First-principles data

A 2D sheet of Bi$_{3}$SbTe$_{6}$ (Cm, No. 8) (2-layer) was studied in HSE06@PBE, where its ionization potential (IP) equals 5.01 eV.
The (100) surface of copper silver sulfide (AgCuS) (Cmcm, No. 63) (3.9 Å thick film) was studied in DFT (LDA), where its ionization potential (IP) equals 5.69 eV.